Calculated properties

fluorine (F) (#64), (113) surface plane; r²SCAN+rVV10; surface energy γ: 0.1 J/m2